First-principles data

At the ωB97M-V//r2SCAN+rVV10 level, the reaction Ru(C5H5)(CO)2* + H2 → RuH(CO)2* + CpH on amorphous SiO2 with 4.1 OH per nm², carrying the product of O-H* + RuCpEt(CO)2 → O-Ru(C5H5)(CO)2* + C2H6 (1.45 nm² supercell) (remark: not checked against measurements; one patch of a glass that a learned potential made; the precursor's own reaction is doubtful; the slab has a lower form) shows an activation energy from the adsorbed state of 1.83 eV, a transition-state energy relative to the separated reactants of 1.73 eV and an overall reaction energy, separated reactants to separated products of 1.46 eV.